{"compound": "(01-11)-oriented α-quartz SiO2 surface", "method": "r²SCAN", "ionization potential [eV]": 8.31, "expt.": "SiO2 (amorphous): ionisation energy = 9.4 eV"}
{"compound": "Bi2Pt2O7", "space_group": "Fd-3m", "method": "r²SCAN", "bulk modulus [GPa]": 199}
{"compound": "Mg4HgCd3Zn4As8", "space_group": "C2/c", "system": "(10-3) surface", "method": "r²SCAN", "remark": "perhaps lowered by a distortion", "surface energy [J/m²]": 0.54}
{"compound": "MgZn2N2", "space_group": "I-4m2, #119", "method": "ensemble Monte Carlo (on r2SCAN's valleys corrected by HSE06)", "fall of the electrons' velocity between the field of its maximum and twice that field [%]": 36, "maximum drift velocity of electrons [10⁷ cm/s]": 2.43, "field at which electrons reach 90% of their maximum velocity [kV/cm]": 120, "electron mobility along the field by Monte Carlo [cm²/(V s)]": 600, "field at the electrons' peak velocity [kV/cm]": 160, "mean energy of electrons at 300 kV/cm [eV]": 1.117}
{"compound": "Hf7ZrO16", "space_group": "P-1, #2", "method": "r²SCAN", "net moment [μB per atom]": 0.00}
{"compound": "YTiSbO6", "space_group": "P312, #149", "system": "temperature: 300", "method": "r²SCAN", "lattice thermal conductivity along c at 300 K by the Boltzmann equation in r2SCAN [W/(m K)]": 7.44}
{"compound": "(001)-oriented Fe5CoB2 surface", "space_group": "Pmmn, #59", "method": "r²SCAN", "surface energy [J/m²]": 2.48}
{"compound": "ZnGeTeO6", "space_group": "P321, #150", "method": "r²SCAN", "volume [Å³ per atom]": 10.3}
{"compound": "Cu2ZnBeTe4", "space_group": "I-42m, #121", "method": "r2SCAN+rVV10", "energy of formation [eV per atom]": -0.23}
{"compound": "Pd5Cu2Ga", "space_group": "Pbam, #55", "method": "r²SCAN", "energy of formation [eV per atom]": -0.33}
{"compound": "AlAs", "space_group": "Pbam, #55", "method": "r²SCAN", "net moment [μB per atom]": 0.00}
{"compound": "InAl3Sb4", "space_group": "P-43m", "method": "a model fitted to full electron-phonon transport (PBEsol, on bands fitted to HSE06's, with spin-orbit coupling)", "best power factor with holes, as a mean over directions, by a model fitted to full matrix elements [μW/(cm K²)]": 24}
{"compound": "CaCdTi2O6", "space_group": "P21/m", "method": "r2SCANh", "energy of formation [eV per atom]": -3.01}
{"compound": "TiNb3Zn", "space_group": "I4mm", "method": "r²SCAN", "volume [Å³ per atom]": 17.0}
{"compound": "Ca2HgAs2", "space_group": "Cmc21", "system": "temperature: 300", "method": "Boltzmann equation in PET-MAD, on a structure that the potential relaxed and DFT didn't", "mean lattice thermal conductivity at 300 K by the Boltzmann equation in a learned potential [W/(m K)]": 0.95, "lattice thermal conductivity in its best direction at 300 K by the Boltzmann equation in a learned potential [W/(m K)]": 1.21, "lattice thermal conductivity in its worst direction at 300 K by the Boltzmann equation in a learned potential [W/(m K)]": 0.72, "ratio of the best direction's lattice thermal conductivity to the worst's at 300 K by the Boltzmann equation in a learned potential": 1.69, "mean lattice thermal conductivity with one isotope of each element at 300 K by the Boltzmann equation in a learned potential [W/(m K)]": 0.95, "mean width of the phonons, as a share of their frequency, at 300 K by the Boltzmann equation in a learned potential [%]": 4.40}
{"compound": "Mg6As3P", "space_group": "P4_2/nmc, #137", "method": "r2SCAN+rVV10", "bulk modulus [GPa]": 56}
{"compound": "Ba3SrCa3", "space_group": "R3, #146", "method": "r²SCAN", "root-mean-square Fermi velocity [10⁵ m/s]": 1.26, "plasma frequency along a [eV]": 0.77, "plasma frequency along b [eV]": 0.77, "plasma frequency along c [eV]": 0.73}
{"compound": "MnBe6C2N2", "space_group": "R-3m, #166", "method": "r²SCAN", "shear modulus [GPa]": 155, "Young's modulus [GPa]": 369}
{"compound": "B4As3P", "space_group": "P-43m, #215", "system": "temperature: 300, mass of: B, mass: 24.0", "method": "Boltzmann equation in r2SCAN, with B's mass set to 24", "share of the lattice thermal conductivity that is tunnelling between modes at 300 K by the Boltzmann equation in r2SCAN, with one element's mass changed [%]": 0.23, "share of the heat-carrying phonons' scattering that is by four-phonon collisions at 300 K by the Boltzmann equation in r2SCAN, with one element's mass changed [%]": 3.0, "free path beyond which half of the heat is carried at 300 K by the Boltzmann equation in r2SCAN, with one element's mass changed [nm]": 512.0, "lattice thermal conductivity along a at 300 K by the Boltzmann equation in r2SCAN, with one element's mass changed [W/(m K)]": 169.81, "lattice thermal conductivity along b at 300 K by the Boltzmann equation in r2SCAN, with one element's mass changed [W/(m K)]": 169.81, "lattice thermal conductivity along c at 300 K by the Boltzmann equation in r2SCAN, with one element's mass changed [W/(m K)]": 169.81}
{"compound": "orthorhombic Ga2Se3", "space_group": "Imm2, #44", "method": "r2SCAN with independent particles and HSE06's gap, where absorption reaches 1 per μm", "remark": "by direct transitions alone, 0.46 eV above the indirect gap", "photon energy at which absorption reaches 1 per μm [eV]": 2.13}
{"compound": "(112)-oriented Ba4Al6WO16 surface", "space_group": "I-4m2, #119", "method": "r²SCAN", "surface energy [J/m²]": 1.17}
{"compound": "(10-10)-oriented ScHf2N3 surface", "space_group": "P6_3mc, #186", "method": "r²SCAN", "work function [eV]": 3.08}
{"compound": "RbIrNbO6", "space_group": "P2, #3", "method": "HSE06", "calculated least direct gap [eV]": 1.70}
{"compound": "Na4Cu2O3", "space_group": "Cmcm, #63", "system": "temperature: 300", "method": "r2SCAN+U", "lattice thermal conductivity in its best direction at 300 K by the Boltzmann equation in r2SCAN+U [W/(m K)]": 4.16, "mean lattice thermal conductivity with one isotope of each element at 300 K by the Boltzmann equation in r2SCAN+U [W/(m K)]": 3.84, "share of the heat-carrying phonons' scattering that is by four-phonon collisions at 300 K by the Boltzmann equation in r2SCAN+U [%]": 10.2, "free path beyond which half of the heat is carried at 300 K by the Boltzmann equation in r2SCAN+U [nm]": 26.4, "lattice thermal conductivity along a at 300 K by the Boltzmann equation in r2SCAN+U [W/(m K)]": 3.63, "lattice thermal conductivity along b at 300 K by the Boltzmann equation in r2SCAN+U [W/(m K)]": 4.16}